When the sodium nickel vanadium fluoride NaNiVF₆ [P4₂nm, No. 102] is calculated with PBE+U, the E_form is -2.9 eV per atom. We ran r2SCAN+rVV10 on hexagonal Pd₂Ge [P-62m, No. 189] (under biaxial strain of -1.5% in the (0001) plane) and found that its density of states N(E) averaged over approximately EF ± 0.2 eV is 0.202 states/eV per atom. We ran PET-OMat-S (machine-learned potential) on the lithium aluminum telluride LiAlTe₂ [R-3m, No. 166] (remark: without LO-TO splitting) and found that its highest-frequency Γ mode without LO–TO splitting is 326 cm^-1. When TaNbSSe₃ [P3m1, No. 156] (under biaxial strain of +3% in the (0001) plane) is calculated with r²SCAN (remark: doubtful), the density of states N(E) averaged over approximately EF ± 0.4 eV is 0.682 states/eV per atom. When rock-salt TlBr [Fm-3m] is calculated with HSE06, the calculated Eg^dir is 2.864 eV. Measurements on TlBr (Pm-3m) find a smallest direct gap of 3.02 eV. We ran PBE on Nb₂TaGeO₈ [Pmm2, No. 25] (4 GPa) and found that its calculated Eg is 0.0 eV. We ran PET-OMAD-S (machine-learned potential) on Li₂AuAgSn₂ intermetallic [P-6m2, No. 187] (under biaxial strain of -2% in the (0001) plane) and found that its strain energy per atom is 8.779 meV/atom and its half-trace of the in-plane stress tensor (compression negative) is -3.892 GPa. When the potassium lanthanum tin oxide KLaSn₂O₆ [I-42m, No. 121] ((001) biaxial strain, ε∥ = -2.25%, ε⊥ = 0) is calculated with MACE-MPA-0 (machine-learned potential), the strain energy per atom is 14.43 meV/atom and the half-trace of the in-plane stress tensor (compression negative) is -8.080 GPa. We ran HSE06@PBE on SnGeSi₁₄ [P-42m, No. 111] and found that its calculated Eg^dir is 0.873 eV. When the indium gallium phosphide InGa₅P₆ [R3, No. 146] is calculated with PBEsol+D3, the harmonic average of the effective mass of holes over crystal directions is 0.242 m_0. When the tantalum ruthenium nitride TaRuN [P4/nmm, No. 129] is calculated with PBEsol, the average volume per atom is 12 Å3/atom. We ran RPBE on the scandium aluminum nitride ScAlN₂ [P4/mmm, No. 123] (uniaxial strain ε = -1% along [100]) and found that its strain energy per atom is 1.396 meV/atom and its uniaxial normal stress (compression negative) is -4.096 GPa.